DFT results

DFT (PBEsol) gives the band of the Si-O stretch of OH bonded to Si (mixed with the motion of the slab's own bonds; 3 modes per cell) at the reacting site after the step Y-O-H* + HfCl4 → Y-O-HfCl3* + HCl (earlier: YCp3 binds at O-H and loses Cp as CpH, then H2O replaces the grafted group's Cp with OH, releasing CpH (twice)) on low-cristobalite SiO2(101) (single-silanol coverage: 4.9 nm⁻²) (A_cell = 1.6 nm²) (remark: not checked against measurements; another conformer than in r2SCAN+rVV10; one OH had gained or lost an atom beforehand, which the equation doesn't show; the product may have lower forms; rough, from few k-points) an IR intensity per cell summed over both in-plane directions of 200 km/mol.